Computed values

Q: What does HSE06 give for the P21/c monoclinic phase of Hf<sub>0.5</sub>Zr<sub>0.5</sub>O<sub>2</sub> with Ge dopants occupying 9.38% of cation sites (zero external stress, random alloy modelled by one Zr<sub>15</sub>Hf<sub>14</sub>Ge<sub>3</sub>O<sub>64</sub> SQS) (remark: not checked against measurements)?
A: The mean optical permittivity is 4.35.

Task: estimate the rev-vdW-DF2 result for titanium cluster (n = 6) on a monolayer WS<sub>2</sub> support (unreacted on the surface) (remark: the same calculation in r2SCAN+rVV10 missed its lab check; rests on an intact structure that is metastable against reacting with the surface).
Answer: energy of the heaped or upright form less the flat-lying form 0.01 eV

Q: What does rev-vdW-DF2 give for SiH3Cl adsorbed on Si-terminated PtSi(011) (axes b < a < c) (remark: this method missed its lab check on binding energies)?
A: The harmonic free energy of adsorption at 10 Pa (200 °C) is 0.76 eV, the harmonic free energy of adsorption at 10 Pa (300 °C) is 0.97 eV and the harmonic free energy of adsorption at 10 Pa (400 °C) is 1.18 eV.

Q: What does B2GP-PLYP-D3(BJ)//ωB97X-D3(BJ) give for the gas-phase ion-pair formation e⁻ + Si(NMe2)3 → Si(NMe2)2⁺ + NMe2⁻ + e⁻ (remark: not checked against measurements)?
A: The thermochemical threshold energy at 0 K is 8.94 eV.

Q: What does r²SCAN-D4//ωB97X-D3(BJ) give for the exchange reaction InCl<sub>3</sub>(g) + Al(C<sub>2</sub>H<sub>5</sub>)<sub>3</sub>(g) → In(C<sub>2</sub>H<sub>5</sub>)Cl<sub>2</sub>(g) + Al(C<sub>2</sub>H<sub>5</sub>)<sub>2</sub>Cl(g) (remark: not checked against measurements)?
A: The reaction enthalpy at 298 K is -82.0 kJ/mol.

Q: What does harmonic transition-state theory on r²SCAN+rVV10//rev-vdW-DF2 give for the reaction Ru(C2H5)* → Ru* + C2H5* on Ru(0001) (remark: the same calculation in rev-vdW-DF2 missed its lab check on barriers)?
A: The log10 of the forward rate constant in s⁻¹ (200 °C) is 7.0, the log10 of the forward rate constant in s⁻¹ (300 °C) is 7.9, the log10 of the forward rate constant in s⁻¹ (400 °C) is 8.5 and the log10 of the backward rate constant in s⁻¹ (300 °C, per site at unit coverages) is 9.0.

Task: estimate the HISS result for a Ga dangling bond (backed by three N) near the interface of Si3N4 on the polar faces of GaN (0.6 Å into the GaN from interface 1, the Ga face, (0001), of GaN against Si3N4, total charge 0, reaction: among the atoms of Ga-H + HF, a step that breaks Ga-H, Ga-F, Si-F and N-H and forms Ga-F and H-H) (remark: one path at one site in one model; not checked against measurements).
Answer: energy of the initial state relative to the neutral passivated site alone and HF in the gas -0.66 eV, energy of the final state relative to the neutral passivated site alone and HF in the gas -0.07 eV and reaction energy from separated reactants to separated products -0.93 eV

Task: estimate the r²SCAN+rVV10//rev-vdW-DF2 result for dissociation of adsorbed CH<sub>3</sub>NH<sub>2</sub> into adsorbed CH<sub>3</sub>NH and an adsorbed H atom on Ni-terminated δ-Ni<sub>2</sub>Si(100) (axes b < a < c) (remark: the same calculation in rev-vdW-DF2 missed its lab check).
Answer: activation barrier from the adsorbed reactant 1.45 eV and energy of the transition state relative to the gas-phase reactant -0.14 eV